Computed values

[r2SCAN meta-GGA] Ti2CN (Cmmm), +3.6% shear strain between [001] and [100]: DOS near EF (about ±0.4 eV) = 0.306 states/eV per atom, strain-induced change in total energy = 8.140 meV/atom, shear stress = 7.451 GPa
[PBE+D3] CaZn2 (Imma): DOS near EF (about ±0.4 eV) = 0.540 states/eV per atom